Calculated properties

Pb3SiGe4 (No. 156); PBEsol; density 6.799 g/cm3; mean distance to the closest neighbouring atom 2.569 Å; a-axis length 4.318 Å; lattice constant c 14.22 Å; average of the 4 shortest interatomic distances from the Pb site 2.727 Å